Task: estimate the PBE result for Mn2Co3Ni3 [P4mm] (remark: doubtful).
Answer: magnetic moment 1.30 μB/atom